DFT results

* HfO$_{2}$ (Pca2$_{1}$, No. 29), silicon substitutional on hafnium neighboring a scandium substitutional on hafnium, charge 0, spin 1/2, about C1 symmetry, nucleus: Hf with 7 O at 2.01 to 2.65 Å, 2.65 Å from the atom with the most spin, mean of 2 alike: r²SCAN on HSE06 geometries (remark: a lower, rearranged state exists; the electron may be partly the host's own) integrated spin magnetization in the atom's Voronoi volume -0.003 electrons
* 4H-SiC, vanadium substitutional on silicon neighboring a gallium substitutional on silicon, 4H polytype, charge -1, spin 1/2, on the hexagonal site of Si and the quasi-cubic site of Si, about Cs symmetry, nucleus: Si with 4 C at 1.85 to 1.90 Å, 3.11 Å from the atom with the most spin, mean of 2 alike: HSE06 hybrid DFT integrated spin magnetization in the atom's Voronoi volume 0.008 electrons, local s-channel spin population (PAW-sphere projection) 0.003 electrons, p-orbital spin population in the atom's PAW sphere 0.004 electrons